{"formula": "clean GaN(10-10)", "case": "C atom (bonded to 3 C) of intact adsorbed Pt(MeCp)Me3, areal coverage of 1.01 per square nanometer", "xc": "PBEsol ΔSCF on r2SCAN+rVV10 geometries", "remark": "not checked against measurements; partly dissociated, with a bond stretched by over 18%; at best metastable, as a reacted form is lower", "core-level C 1s binding-energy shift (relative to C bonded to 3 C and Pt in gaseous Pt(MeCp)Me3) [eV]": -1.19}
{"formula": "BaTiO3 perovskite with 1 Ba→K and 1 Ti→Nb substitutions per 8 formula units", "case": "one quasirandom supercell, relaxed to zero stress, Cm, pseudocubic axes chosen so that a ≤ b ≤ c", "xc": "PBEsol on r2SCAN+rVV10 geometries", "remark": "not checked against measurements", "mean Born effective charge Z*_aa of Ba [e]": 2.78, "mean barium dynamical effective charge along the b axis [e]": 2.78, "average Born effective charge of Ba along the c axis [e]": 2.78, "mean Born effective charge Z*_aa of K [e]": 1.19, "mean potassium dynamical effective charge along the b axis [e]": 1.19, "average Born effective charge of K along the c axis [e]": 1.23}
{"formula": "Mo(N(CH3)2)4 adsorbed on Si-terminated Mo5Si3(110)", "xc": "optB88-vdW//rev-vdW-DF2", "remark": "the same calculation in rev-vdW-DF2 missed its lab check; some starts fell apart, so it may be short-lived", "adsorbate binding energy (negative = attractive) [eV]": -2.58, "energy of formation from Mo(s), CH4(g), NH3(g) and H2(g) [eV]": 6.25}
{"formula": "amorphous Ga-Zn mixed oxide with a molar Ga-to-Zn ratio of 1:1", "case": "O atom (bonded to 2 Ga and 1 Zn; 3.07 Å from the defect) at an O vacancy (charge 0; the missing O was bonded to 2 Ga and 1 Zn; nearest metals Ga at 1.2 Å, Ga at 1.7 Å, Zn at 2.7 Å, Ga at 3.1 Å and Zn at 3.3 Å)", "xc": "HSE06 on r2SCAN geometries", "remark": "such values missed their lab check; a learned potential made the glass", "¹⁷O quadrupolar coupling constant C_Q [MHz]": 4.97}
{"formula": "amorphous In-Ga mixed oxide with a molar In-to-Ga ratio of 1:2", "case": "O atom (bonded to 2 In and 1 Ga; 3.12 Å from the defect) at an O vacancy (charge +2; the missing O was bonded to 2 In and 1 Ga; nearest metals Ga at 2.1 Å, In at 2.2 Å, In at 2.4 Å, Ga at 2.9 Å and Ga at 3.4 Å)", "xc": "r²SCAN", "remark": "such values missed their lab check; a learned potential made the glass", "¹⁷O quadrupolar coupling constant C_Q [MHz]": 4.08, "asymmetry η_Q of the quadrupole coupling tensor": 0.34}
{"formula": "the aqueous cleavage of the Si-N bond of Si(CH3)3-NHSiH3 (a cluster model of SiCN) by two HF", "case": "3 further explicit waters, etchant at 1 mol/L, its parts already together, associative path", "xc": "r2SCAN-D4/SMD//B3LYP-D4", "remark": "this method missed its lab check; ωB97M-V's Si-N barriers are far below those from measured etch rates", "overall free-energy barrier ΔG‡ (25 °C, largest climb from the reactants or any earlier minimum) [kJ/mol]": 37.0, "log₁₀(k_TST/s⁻¹) per bond (25 °C, [preassociated etchant] = 1 M)": 6.3}
{"formula": "CH3OH* → CH3O* + H* on Mo(321) precovered with 10.8 F/nm²", "case": "lateral cell area: 1.11 nm²", "xc": "harmonic transition-state theory on optB88-vdW//rev-vdW-DF2", "remark": "the same calculation in rev-vdW-DF2 missed its lab check on clean surfaces' barriers; any barrier to entering the layer is left out", "log10(s_r) at 300 °C, with s_r the reactive sticking coefficient without blocking by the layer": -2.2}
{"formula": "CoH(PF3)4* → Co(PF3)4* + H* on Co(0001)", "xc": "RPBE//rev-vdW-DF2", "remark": "it probably has a faster way to split", "energy of the activated complex relative to the reactant in the gas phase [eV]": 1.34}
{"formula": "amorphous multicomponent oxide with In, Ga and Zn cations in a mole ratio of 1:2:1", "case": "O atom (bonded to 1 In and 2 Ga; 2.87 Å from the defect) at an O vacancy holding one H (charge +1; as H on metal; the missing O was bonded to 2 Ga and 1 Zn; nearest metals Ga at 1.7 Å, Zn at 2.2 Å, Ga at 2.9 Å, Ga at 3.0 Å and Zn at 3.3 Å)", "xc": "r²SCAN", "remark": "such values missed their lab check; a learned potential made the glass; includes a lasting rearrangement of the glass", "¹⁷O quadrupolar coupling constant C_Q [MHz]": 4.96, "asymmetry η_Q of the quadrupole coupling tensor": 0.04}
{"formula": "aqueous conversion of [Fe(C2H8N2)(OH)(H2O)3]⁺ (distorted octahedral, quintet, ligand bound by 2 amine N) to [Fe(C2H8N2)(OH)(H2O)2]⁺ (trigonal bipyramidal, quintet, ligand bound by 2 amine N)", "case": "balanced by liquid water; ligand, in any protonation state: ethylenediamine", "xc": "r2SCAN-D4/SMD//B3LYP-D4 with no outer waters", "remark": "not checked against measurements", "standard-state Gibbs free energy change (25 °C) [kJ/mol]": -4.8}
{"formula": "one Ga atom adsorbed on the (111) face of TiN terminated by NH in place of every atom of the next N plane", "xc": "r2SCAN+rVV10", "remark": "an idealized termination", "nearest N neighbor distance in the transition-state geometry of the most favorable hop [angstrom]": 2.24, "adatom height at the transition state of the easiest hop, relative to the clean surface's outermost atom [angstrom]": 0.53, "Bader charge in the transition state (TS) of the easiest hop [e]": 0.57, "magnitude of the adatom's Hirshfeld spin moment at the transition state of the lowest-barrier hop [μB]": 0.00}
{"formula": "gaseous GaC8ClH19N in the saturated vapor over solid Ga2(NEt2)2(tBu)2Cl2", "case": "molecular crystal, space group P-1, 1 formula unit per primitive cell", "xc": "r2SCAN+rVV10//rev-vdW-DF2", "remark": "the same calculation in rev-vdW-DF2 missed its lab check on differences between like compounds; melting and decomposition are ignored; a very soft mode may overstate the entropy and pressure", "vapor mole fraction y_i at P_sat = 1 Torr": 0.0017}